First-principles data

LAK on r²SCAN geometries run on In2O3 in the amorphous phase, O atom (bonded to 4 In at 2.06 to 2.33 Å), pristine structure from quench run 6 (remark: such values missed their lab check; a learned potential made the glass) finished: ¹⁷O C_Q = -2.22 MHz
G0W0@ωB97X-D3(BJ)//ωB97X-D3(BJ) run on gaseous GaMe2(iBu), name: isobutyldimethylgallium (remark: not checked against measurements) finished: EB of occupied level 14 (numbered from the HOMO, degenerate levels grouped) = 21.9 eV, EB of occupied level 15 (numbered from the HOMO, degenerate levels grouped) = 22.2 eV, EB of occupied level 16 (numbered from the HOMO, degenerate levels grouped) = 25.2 eV, EB of occupied level 17 (numbered from the HOMO, degenerate levels grouped) = 25.3 eV
optB88-vdW on rev-vdW-DF2 geometries run on clean iridium (111) surface, ordered monolayer of the carboxylic acid C5H10O2 (R-COOH → RCOO* + ½ H2, R = butyl), coverage 4.49 molecules nm⁻², 2 per surface cell (remark: this kind of calculation missed its lab check; such changes were mostly too negative; noisy by about 0.05 eV) finished: work function shift relative to the uncoated surface = -2.06 eV
DD-PBE0 on HSE06 geometries run on wurtzite AlN (space group P63mc), zinc–beryllium defect pair (Zn_Al–Be_Al), charge -1, spin 1/2, about Cs symmetry, nucleus: N with 3 Al at 1.85 to 1.86 Å and 1 Zn at 1.96 Å, 3.32 Å from the atom with the most spin finished: ¹⁴N isotropic hyperfine coupling constant = 1.25 MHz, nitrogen-14 anisotropic hyperfine parameter (A∥ − a)/2 = 1.96 MHz, e²Qq/h (¹⁴N) = 0.84 MHz, site spin magnetisation (Voronoi-cell integration) = 0.035 electrons
DFT-HSE06 run on ferroelectric orthorhombic HfO2, tantalum-on-hafnium substitution (Ta_Hf), charge -2, spin 1/2, about C1 symmetry, nucleus: Hf with 7 O at 2.05 to 2.44 Å, 3.09 Å from the atom with the most spin (remark: this charge is never the stable one; the electron may be partly the host's own) finished: site spin magnetisation (Voronoi-cell integration) = 0.070 electrons, integrated s spin density inside the atomic PAW sphere = 0.001 electrons, p-projected spin magnetization within the atom's PAW sphere = 0.002 electrons, d-orbital spin population in the atom's PAW sphere = 0.044 electrons
RPBE//rev-vdW-DF2 run on elementary step CCHCHCHCC* + * → CCHCHCHC* + C* on Pt(111) finished: forward barrier Ea,fwd, referenced to the adsorbed reactant = 1.28 eV
RPBE run on Ru substituting for Si at the coincidence interface of C54 TiSi2(001) with Si-terminated 3C-SiC(111), one solute atom per 0.59 nm², matched at 3:7 surface cells, rotated by 10.7°, SiC strained by 1.6% and 1%, with a the shortest axis and c the longest (remark: the same calculation in r2SCAN missed its lab check; an idealized interface, with no sites tried inside the SiC; may depend strongly on the coverage) finished: solute-induced change in the work of separation per solute atom in the Rice-Wang model, solute on the TiSi2 side after fracture (negative = embrittling) = 0.95 eV
DFT-PBEsol run on Si at the Σ11 (332)[1-10] STGB in bcc W, 0.94 nm² per solute atom (remark: only its sign in r2SCAN was checked against measurements) finished: change in Griffith work of interfacial separation per solute atom (Rice-Wang, negative if embrittling), solute kept at the site where cleavage finds it = -1.07 eV
rev-vdW-DF2 run on the reaction SiH2I2* → SiH2I* + I* on Si/Ti-terminated Ti5Si3(0001) (remark: this method missed its lab check; the program warned about an electronic state; an adsorbate has partly split; it probably has a faster way to split) finished: forward barrier Ea,fwd, referenced to the adsorbed reactant = 0.31 eV
optB88-vdW//rev-vdW-DF2 run on the reaction Si2H6* → 2 SiH3* on Ni/Si-terminated NiSi(111) precovered with 1.9 Me-amd per nm², 1.54 nm² cell, Me-amd: N,N'-dimethylacetamidinate (remark: the same calculation in rev-vdW-DF2 missed its lab check on clean surfaces' barriers; an adsorbed state may be short-lived; the search may have missed a lower arrangement of the layer; the barrier may be far too high, as the top wasn't joined to the reactant; getting through the layer probably has a higher barrier; no saddle, as the path falls straight to the products) finished: ΔE_max of the proposed path vs. adsorbed reactant = 0.73 eV
DD-PBE0 on HSE06 geometries run on tetragonal ZrSiO4 (space group I41/amd), aluminum-on-silicon substitution (Al_Si), charge 0, spin 1/2, about Cs symmetry, nucleus: Si with 4 O at 1.62 to 1.63 Å, 3.55 Å from the atom with the most spin, mean of 2 alike (remark: a lower, rearranged state exists) finished: site spin magnetisation (Voronoi-cell integration) = 0.000 electrons
rev-vdW-DF2 run on AbC AbC-stacked parallel CdCl2-on-SnSe2 heterobilayer, sites labeled bottom to top, uppercase for anions and lowercase for cations, strained to the same lattice parameter (remark: not checked against measurements) finished: VBM relative to the vacuum level above = -6.081 eV, CBM vs. vacuum (top surface) = -5.368 eV